Calculated properties

We ran r²SCAN on Mg2OSe (Pmmn) and found that its lattice thermal conductivity in its best direction at 300 K by the Boltzmann equation in r2SCAN is 11.10 W/(m K).